Simulation summary

rev-vdW-DF2 predicts that TaSiC2 (R3m) has a formation energy from the elements of 0.4 eV atom⁻¹. GAM predicts that Cd2LuPt (Cmcm) (remark: doubtful: it includes the strain energy of another functional's geometry) has a formation energy from the elements of -0.3 eV atom⁻¹. PET-OMAD-S (machine-learned potential) predicts that Pt2Zn (Fd-3m) has a formation energy from the elements of 0.0 eV atom⁻¹. DFT-r2SCAN gives LuSc2ZnN (P4/mmm) a formation energy from the elements of -1.1 eV atom⁻¹.